First-principles data

A15 Nb3Sn, substitutional Au on the Nb site, 1-in-24 replacement by DFT-PBEsol → electronic DOS in a window of about ±0.4 eV centered on the Fermi energy 0.934 states/eV per atom